Simulation summary

DFT-PBE predicts that the (010) surface of orthorhombic NiSi [#62] (8.5 Å slab) has an E<sub>surf</sub> of 1.8 J m⁻².
DFT-PBEsol gives the (110) surface of PdPtGeSi [#26] (9.3 Å slab) an E<sub>surf</sub> of 1.2 J m⁻².
DFT-PBE predicts that the (100) surface of IrSbS [Pmn21] (11.5 Å film) (remark: doubtful: it includes the strain energy of another functional's geometry) has an E<sub>surf</sub> of 1.4 J m⁻².
PBE+D3 gives the (0001) surface of K<sub>3</sub>P (potassium phosphide) [#194] (15.2 Å slab) (remark: doubtful: it includes the strain energy of another functional's geometry) an E<sub>surf</sub> of 0.3 J m⁻².
MACE-MPA-0 (machine-learned potential) predicts that the (010) surface of BaAg<sub>2</sub>TiSe<sub>4</sub> (barium silver titanium selenide) [#23] (3.7 Å slab) has an E<sub>surf</sub> of 0.2 J m⁻².
DFT (r2SCAN) gives the (100) surface of RuNiSi2 [Pmn21] (9.0 Å film) an E<sub>surf</sub> of 2.2 J m⁻².
DFT-PBEsol gives the (10-10) surface of silver subfluoride (Ag<sub>2</sub>F) [#164] (5.1 Å slab) an E<sub>surf</sub> of 0.6 J m⁻².
As measured, TiO2 (anatase, I41/amd) has a mean surface energy of 0.74 J/m² (anhydrous surface). r2SCAN+rVV10 predicts that the (110) surface of anatase (TiO<sub>2</sub>) (4.0 Å slab) has an E<sub>surf</sub> of 1.9 J m⁻².
AM05 gives the (110) surface of PdBiSb [P-1] (9.4 Å film) (remark: doubtful: it includes the strain energy of another functional's geometry) an E<sub>surf</sub> of 0.5 J m⁻².
DFT-PBEsol predicts that the (010) surface of Ti<sub>3</sub>SeS<sub>2</sub> [#8] (6.5 Å slab) has an E<sub>surf</sub> of 1.7 J m⁻².
DFT-PBE gives the (11-20) surface of GdInN<sub>2</sub> (gadolinium indium nitride) [#166] (7.0 Å slab) an E<sub>surf</sub> of 1.5 J m⁻².
DFT-PBEsol gives the (111) surface of Mg-Tm compound Mg<sub>3</sub>Tm [#221] (5.4 Å slab) an E<sub>surf</sub> of 0.7 J m⁻².
MACE-MPA-0 (machine-learned potential) gives the (100) surface of Nb3B2 [P4/mbm] (12.4 Å film) an E<sub>surf</sub> of 2.7 J m⁻².
PET-OMat-S (machine-learned potential) predicts that the (010) surface of Ge<sub>4</sub>Si<sub>3</sub>C [#8] (9.4 Å slab) has an E<sub>surf</sub> of 0.8 J m⁻².
DFT (r2SCAN) predicts that the (10-10) surface of Cu<sub>2</sub>InAlO<sub>4</sub> (copper indium aluminum oxide) [#164] (13.3 Å slab) has an E<sub>surf</sub> of 0.5 J m⁻².
MACE-MPA-0 (machine-learned potential) gives the (11-20) surface of Co<sub>2</sub>NiSi<sub>6</sub> (cobalt nickel silicide) [#164] (7.6 Å slab) an E<sub>surf</sub> of 1.5 J m⁻².